Calculated properties

Task: estimate the DFT-r2SCAN result for the Sn–F complex (Sn_Ge–F_i) in diamond-cubic germanium (#227) (using measured cell parameters, net charge +1) (remark: such values missed their lab check; one k-point can split like atoms by about 0.3 eV).
Answer: average change in germanium 2p binding energy from its perfect-crystal value for 2 atoms 4.0 Å from the defect center (initial-state approximation) 0.25 eV, germanium 2p initial-state core-level shift (CLS) in binding energy with respect to the pristine crystal, for the one atom with the lower value among 2 inequivalent types 4.3 Å from the center of the defect 0.11 eV, Ge 2p BE(defective) − BE(pristine), initial state only, single atom, higher-valued of 2 kinds of site at 4.3 Å from the defect centre 0.27 eV, germanium 2p initial-state chemical shift in binding energy, referenced to the perfect lattice and averaged over the 2 atoms in the lower-valued of 2 distinct sets lying 4.4 Å from the centre of the defect 0.21 eV, Ge 2p BE(defective) − BE(pristine), initial state only, single atom, higher-valued of 2 kinds of site at 4.4 Å from the defect centre 0.26 eV and initial-state ΔBE(Ge 2p) vs. defect-free crystal (single atom at r = 4.5 Å from defect center) 0.25 eV